Simulation summary

| Compound | Symmetry | System | Functional | Remark | Maximum spin magnetic moment on a single atom [μ_B] |
|---|---|---|---|---|---|
| Na2MnSiSe4 | P-4 | - | optB86b-vdW | - | 4.170 |
| Mg2TaN3 | C2/m | Mo substituting for Ta, 1 in 6 | PBEsol | doubtful: differences from other cells or methods may come from unequal k-meshes, smearings or other settings | 0.176 |
| chromium selenide bromide (CrSeBr) | No. 59 | sheet, 2 layers | LDA | - | 2.720 |
| Ba<sub>3</sub>Cl<sub>2</sub>Dy<sub>2</sub>O<sub>5</sub> | No. 69 | - | HSE06 | - | 4.892 |
| BiNi<sub>2</sub>O<sub>8</sub>Sb | No. 44 | - | HSE06 | - | 1.128 |
| Cr2ZnC | P63/mmc | - | mBEEF | doubtful | 1.521 |
| CaRuO4 | I41 | - | r²SCAN+rVV10 | - | 0.905 |
| Ag<sub>4</sub>O<sub>4</sub>STe | No. 198 | Ag-site Zn (3-fold site), 1 in 16 | r²SCAN+D3(BJ) | - | 0.062 |
| Ga<sub>2</sub>MnO<sub>8</sub>W | No. 65 | Ga-site Hg, 1 in 8 | HSE06 | - | 2.956 |
| Cs2NpBr6 | Fm-3m | (111) surface, 19.0 Å film | PBEsol | - | 2.963 |
| AgCN<sub>4</sub>H<sub>4</sub> | No. 2 | neutral interstitial H, 40-atom cell | r²SCAN+D3(BJ) | doubtful: differences from other cells or methods may come from unequal k-meshes, smearings or other settings | 0.224 |
| C<sub>2</sub>ClCsN<sub>2</sub>Ni | No. 139 | Ni-site Cu (next to 4 C), 1 in 4 | DD-r²SCANH | - | 1.745 |
| ordered V<sub>2</sub>Hf<sub>0.5</sub>Ti<sub>0.5</sub>O<sub>5</sub> | No. 38 | - | r2SCAN | - | 1.607 |
| MnS6F2 | C2/m | - | SOGGA | not the ground state | 4.486 |
| Co<sub>7</sub>Fe<sub>3</sub>Pd<sub>2</sub> | No. 47 | neutral H at an interstitial site, 36-atom cell | HSE06 | - | 3.324 |
| I<sub>12</sub>NiSc<sub>7</sub> | No. 148 | - | r2SCAN | - | 0.577 |